Calculated properties

PET-MAD-S 1.6 (machine-learned potential) predicts that ordered Hf3.5Ti0.5Mo3 (Pm) has a bulk modulus of 147 GPa. DFT (r2SCAN) gives Ti replacing Zn (site 1 of 3) in 6H-zinc sulfide (1/18 substitution) a net spin moment of the cell of 2.003 μB and a largest spin moment on one atom of 1.531 μB. DD-RSH-CAM predicts that ZnIn2Se2S2 (Cmm2) has a calculated band gap of 2.21 eV. hybrid DFT (HSE06) predicts that the (110) face of B2 LiTl (12.1 Å thin film) (remark: doubtful) has a density of states within about 0.2 eV of the Fermi level of 0.321 states/eV per atom. DFT (r2SCAN) gives Hf4Zr2FeAs2 (Amm2) a volume of 18.9 Å³ per atom. HSE06+D3 gives an isolated sheet of strontium dithionate (R3) (N = 4 layers) a mean distance to the nearest neighbour of 1.562 Å, a height between the outermost atoms of 20.05 Å and a mean spacing of the layers of 5.737 Å. DFT (r2SCAN) gives a neutral vacancy on the Na sublattice in NaCrSe2 (P-3m1) (36 atoms/cell) a mean outward shift of the defect site's first shell of neighbours of 0.003 Å and a largest shift of a host atom of 0.087 Å. DFT (PBEsol) gives a neutral vacancy on the Sr sublattice in Sr2MgRhO6 (I4/m) (30 atoms/cell) (remark: not the ground state; doubtful) a density of states within about 0.4 eV of the Fermi level of 0.647 states/eV per atom, a spin polarisation near the Fermi level of -1.63 %, a net spin moment of the cell of 0.788 μB and a largest spin moment on one atom of 0.835 μB. BEEF-vdW gives SrAu2Ag2 (I4/mmm) a density of states within about 0.4 eV of the Fermi level of 0.345 states/eV per atom. PBEsol+DMFT predicts that Sn substituting for Bi in FeBi2 (I4/mcm) (1 in 16) has a largest lasting moment of a d shell in the paramagnet of 2.077 μB and a largest instantaneous moment of a d shell of 2.446 μB. TM predicts that LaZrAs (P4/nmm) has a density of states within about 0.4 eV of the Fermi level of 0.882 states/eV per atom. HISS predicts that the (110) surface of CoPtNi3 (I4mm) (5.5 Å film) has a work function of 4.38 eV. hybrid DFT (HSE06) predicts that the (010) face of La3Ni4Si2 (C2/m) (6.0 Å thin film) has a work function of 3.17 eV. vdW-DF3-opt1 gives the (010) face of ordered MoSi0.5Ge1.5 (Cm) (9.8 Å thin film) (remark: doubtful: it includes the strain energy of another functional's geometry) a surface energy of 2.32 J/m². DFT (PBEsol) gives BaSnNb2O8 (C2/m) a formation energy of -2.51 eV per atom. hybrid DFT (HSE06) gives the (100) face of KGeNO (Pca2_1) (8.6 Å thin film) a surface energy of 0.87 J/m². rev-vdW-DF2 predicts that the (110) face of KSrRhH6 (F-43m) (10.8 Å thin film) has an ionization energy of 5.05 eV. optB88-vdW gives the (11-20) face of TaMo2CN2 (P-6m2) (8.7 Å thin film) a density of states within about 0.2 eV of the Fermi level of 0.412 states/eV per atom. HSEsol predicts that K3Na3Bi2 (P3m1) has an electron effective mass of 0.06 electron masses. hybrid DFT (HSE06) predicts that the (10-10) surface of Be3N2 (P63/mmc) (9.8 Å film) has a surface energy of 1.84 J/m². DFT (r2SCAN) gives the (11-20) surface of Au5In2Sb2 (P-3m1) (8.2 Å film) a mean distance to the nearest neighbour of 2.755 Å, a distance between the film's outermost nuclei of 6.476 Å and a shortest distance between two atoms of 2.711 Å. DFT (PBEsol) gives the (100) face of MgSc2Sn2 (P4/mbm) (11.1 Å thin film) a surface energy of 1.22 J/m². DFT (r2SCAN) gives the (100) face of Fe3N2 (Pnma) (5.7 Å thin film) (remark: doubtful) a surface energy of 1.40 J/m². HSE06+D3(BJ) gives Sb replacing Se (site 2 of 2) in PtSeTe (C2/m) (1/12 substitution) a density of states within about 0.4 eV of the Fermi level of 0.221 states/eV per atom. DFT (r2SCAN) gives a neutral Hf-on-Al antisite in HfFe2Al (P4/mmm) (32-atom cell) a mean outward shift of the defect site's first shell of neighbours of 0.040 Å and a largest shift of a host atom of 0.053 Å. r2SCAN+rVV10+SOC gives neutral N in an interstitial position in Ti2NbZn (I4/mmm) (36-atom host supercell, chemical potentials taken from the elemental phases) a formation energy of -3.02 eV. MS-PBEl predicts that Ti3IrRh2 (P4/mmm) (remark: doubtful: it includes the strain energy of another functional's geometry) has a formation energy of -0.84 eV per atom. rev-vdW-DF2 gives Cl replacing Se (site 2 of 4) in ordered W0.25Mo0.75Se2 (P-6m2) (dopant: Cl, 12.5%) (remark: doubtful: the moment doesn't fit the electron count, so bands are partly filled on this k-mesh) a net spin moment of the cell of 0.750 μB and a largest spin moment on one atom of 0.577 μB. DFT (r2SCAN) gives Ta3GeN (Cmcm) a lattice constant a of 3.335 Å, a lattice constant b of 10.47 Å and a lattice constant c of 8.172 Å. DFT (r2SCAN) gives CaZnSi (P63/mmc) a lattice constant a of 4.195 Å and a lattice constant c of 8.283 Å. hybrid DFT (HSE06) gives Te replacing As in Ba4AsSe2Cl (P2/m) (1/4 substitution) a calculated widest gap near the Fermi level of 1.123 eV and a calculated gap between filled and empty levels of 0.000 eV. MEAM (force field) predicts that Mn5Co (P-62m) has a bulk modulus of 148 GPa.